First-principles data

- (1 1 0) Ti6N5 surface (C2/m, No. 12), slab thickness = 12.8 Å: HISS (remark: doubtful: it includes the strain energy of another functional's geometry) surface energy σ 2.7 J/m2
- (1 0 0) RuCeSi3 surface (I4mm, No. 107), slab thickness = 6.2 Å: r²SCAN+SOC (remark: doubtful: it includes the strain energy of another functional's geometry) surface energy σ 1.5 J/m2
- (0 1 0) GaCdAgTe3 surface (Cm, No. 8), slab thickness = 8.9 Å: WC (remark: doubtful: it includes the strain energy of another functional's geometry) surface energy σ 0.3 J/m2
- (0 0 1) Zn2AgLa surface (Pnma, No. 62), slab thickness = 15.3 Å: HISS (remark: doubtful: it includes the strain energy of another functional's geometry) surface energy σ 0.9 J/m2